Q: What does transition-state theory on HSE06-D3(BJ)//r²SCAN+rVV10 with a CCSD(T) cluster correction give for the reaction Si2H6(g) → SiH3* + SiH3* (dissociative adsorption) at two bonded surface atoms (bare Si and bare Si) on otherwise H-covered Si(110) (1.25 nm² cell) (remark: r2SCAN+rVV10 missed its lab check on barriers)?
A: The log10 of the number of barrier crossings per second per free site from the gas at 1 Torr, 400 °C is 0.6, the log10 of the number of barrier crossings per second per free site from the gas at 1 Torr, 600 °C is 0.9, the log10 of the number of barrier crossings per second per free site from the gas at 1 Torr, 800 °C is 1.2, the log10 of the number of barrier crossings per second per free site from the gas at 1 Torr, 1000 °C is 1.4, the log₁₀ of the first-order rate constant for reaction from the adsorbed state, in s⁻¹, at 400 °C is 8.5 and the log₁₀ of the first-order rate constant for reaction from the adsorbed state, in s⁻¹, at 600 °C is 9.4.

Q: What does r²SCAN+rVV10 give for the reaction Si-F + H2O → Si-OH + HF of one molecule with one Si-F bond in amorphous Si36F8O68 representing fluorosilicate glass (SiOF) with 7 at.% F (at one 1.58 Å bond picked for a low product, with the attacked Si bonded to 1 F and 3 O, and the leaving F to 1 Si) (remark: barely checked against measurements; the glass is a bond-switching model; probably about 0.2 eV too low, to judge by coupled cluster on molecules)?
A: The transition state energy ETS (referenced to the free gas and pristine glass) is 0.95 eV and the Ea (from the molecule's lowest state next to the bond) is 1.52 eV.

Task: estimate the r2SCAN meta-GGA result for C on Zr's site in HfZrO4 (space group P21) (an ordered alloy).
Answer: unpaired-spin count for q = +4 0.0, unpaired-spin count for q = +3 1, unpaired-spin count for q = +1 1, unpaired-spin count for q = 0 0.0, unpaired-spin count for q = -2 0.0 and unpaired-spin count for q = -3 1

Task: estimate the transition-state theory on optB88-vdW//r²SCAN+rVV10 result for the reaction N-H* + MoCp2H2 → N-MoH(C5H5)2* + H2 (MoCp2H2 = bis(cyclopentadienyl)dihydridomolybdenum) at a full inhibitor layer of acetylacetone (enol) (bound by Hacac + NH2* → C5H7O2* + NH3; 3.4 per nm²), less one molecule per cell, on amorphous Si3N4 with 4.3 NH2 and 4.3 NH per nm² (1.16 nm² cell, gas at 10 Pa) (remark: not checked against measurements; a spectator ligand has slipped on or left its metal; an unconfirmed saddle; its edge-sharing tetrahedra may be unusually reactive; one patch of a glass that a learned potential made; the slab has a lower form; with estimated vibrations).
Answer: log10 of the rate constant from the adsorbed state in s⁻¹ at 250 °C -17.9

Task: estimate the HSE06 hybrid DFT result for sodium substituting for calcium in CaF2 (space group Fm-3m, no. 225) (in its lowest form at each charge) (remark: the supercell may bias an open shell's anisotropy; not checked against measurements).
Answer: change in charged-state formation energy at EF = VBM, q = +1, hydrostatic ΔV/V = -1.5% 48 meV, change in charged-state formation energy at EF = VBM, q = +1, hydrostatic ΔV/V = +1.5% -54 meV, strain-induced change in formation energy of the defect in charge state +1 with the Fermi level at the valence band maximum, most favourable orientation, (001) biaxial strain of -2% 38 meV, strain-induced change in formation energy of the defect in charge state +1 with the Fermi level at the valence band maximum, most favourable orientation, (001) biaxial strain of +2% -70 meV, formation enthalpy change of the defect in charge state +1 with uniaxial loading along [110] to -1% strain, preferred orientation, Fermi energy at the valence-band edge 5 meV and formation enthalpy change of the defect in charge state +1 with uniaxial loading along [110] to +1% strain, preferred orientation, Fermi energy at the valence-band edge -7 meV

Task: estimate the LAK on r²SCAN geometries result for an O atom (bonded to 2 Ga and 1 Zn; 2.77 Å from the defect) at interstitial H (charge -1; as a hydroxyl; nearest metals Zn at 2.5 Å, Ga at 2.6 Å, In at 2.7 Å, Zn at 2.8 Å and Ga at 3.0 Å) in low-density amorphous structure of InGaZnO4 at 5.53 grams per cubic centimetre (remark: such values missed their lab check; a learned potential made the glass; the structure isn't a minimum in HSE06; metals trap two of the electrons, and in HSE06 such forms are almost never as stable as charge +1; includes a lasting rearrangement of the glass).
Answer: ¹⁷O C_Q 4.68 MHz

Q: What does r2SCAN meta-GGA give for a gallium vacancy defect neighboring boron substituting for gallium in zinc blende GaAs (charge -3, Cs symmetry, local vibrational mode: the 3rd highest of 3)?
A: The ¹¹B→¹⁰B isotope shift of the harmonic frequency for the defect's B atom is 20.4 cm^-1.

Task: estimate the r²SCAN-D4//ωB97X-D3(BJ) result for the gas-phase ion-pair formation e⁻ + MoCp2Br → MoCp2⁺ + Br⁻ + e⁻ (remark: not checked against measurements).
Answer: thermochemical onset at 0 K 5.54 eV